Calculated properties

Task: estimate the r2SCAN result for a single oxygen impurity atom in trigonal Nb2C (P-3m1, #164).
Answer: E_sol(O_C) -3.84 eV, solution energy of O on the C site at saturation 0.59 eV and volume change per O atom substituting for C -1.3 Å^3

Q: What does r2SCAN give for a dilute O solute in Ti2NbC2 (C2/c)?
A: The E_sol(O_C) is -5.06 eV, the solution energy of O on the C site at saturation is 0.55 eV and the volume change per O atom substituting for C is -1.9 Å^3.

Q: What does r2SCAN give for a single oxygen impurity atom in monoclinic Nb5C2 (C2/c, #15)?
A: The E_sol(O_C) is -4.81 eV, the solution energy of O on the C site at saturation is -0.37 eV and the volume change per O atom substituting for C is -1.7 Å^3.

Q: What does r2SCAN give for a single oxygen impurity atom in monoclinic TaNb5C4 (C2/m, #12)?
A: The E_sol(O_C) is -3.58 eV, the solution energy of O on the C site at saturation is 0.59 eV and the volume change per O atom substituting for C is -0.7 Å^3.

Q: What does r2SCAN give for a single oxygen impurity atom in V2AlC MAX phase (P63/mmc, #194)?
A: The E_sol(O_C) is -3.54 eV, the solution energy of O on the C site at saturation is 1.62 eV and the volume change per O atom substituting for C is -1.3 Å^3.

Task: estimate the r2SCAN result for a single oxygen impurity atom in tetragonal TiTaC2 (P4/mmm, #123).
Answer: E_sol(O_C) -4.34 eV, solution energy of O on the C site at saturation 0.13 eV and volume change per O atom substituting for C 0.4 Å^3

Q: What does LDA give for a single oxygen impurity atom in cubic HfNb3C4 (Pm-3m, #221)?
A: The E_sol(O_C) is -3.78 eV, the solution energy of O on the C site at saturation is 0.97 eV and the volume change per O atom substituting for C is 0.5 Å^3.